r2SCAN gives BCLi (P-6m2) a volume of 7.7 Å³/atom.

r2SCAN gives Al<sub>2</sub>Mo (Immm) a volume of 15.0 Å³/atom.